DFT results

- Sb2SeTe2 (P-1), Cl substituting for Se (6-fold site), 1 in 6: r²SCAN+D3(BJ) substitution energy -0.18 eV
- wadsleyite-type O4SiZn2, Mg-for-Zn substitution (site 3 of 3), 1 in 8: PBEsol substitution energy -2.98 eV
- tetragonal O4V2Zn (No. 141), Bi-for-vanadium substitution, 1 in 8: PBEsol substitution energy 4.55 eV
- rhombohedral CaCl6Na2Pb (No. 146), S-for-Cl substitution (site 2 of 2), 1 in 18: r²SCAN substitution energy 3.05 eV
- Sn3Ge6Si (Cm), Sb substituting for Sn (site 1 of 3), 1 in 9: LDA (remark: doubtful: it includes the strain energy of another functional's geometry) substitution energy 0.71 eV
- hexagonal Ca5Ir3O12 (No. 189), In-for-Ir substitution, 1 in 6: r²SCAN substitution energy -0.93 eV
- orthorhombic BPd2 (No. 58), Ga-for-Pd substitution, 1 in 16: r²SCAN substitution energy 1.45 eV
- triclinic B2Ga2P3Sb (No. 1), Si-for-P substitution (site 2 of 6), 1 in 12: PBEsol+D3(BJ) (remark: doubtful: it includes the strain energy of another functional's geometry) substitution energy 0.91 eV
- Hf3Ge2 (P4/mbm), Li substituting for Hf (4-fold site), 1 in 18: r²SCAN substitution energy 1.14 eV
- orthorhombic perovskite CaO3Ti, Mg-for-Ca substitution, 1 in 8: PBEsol substitution energy 1.78 eV
- TaNbNi2Al4 (Cm), Zr substituting for Ta, 1 in 4: r²SCAN+SOC (remark: doubtful: it includes the strain energy of another functional's geometry) substitution energy -0.83 eV
- tetragonal O3PbTi, C-for-O substitution (1-fold site), 1 in 18: r²SCAN substitution energy 8.01 eV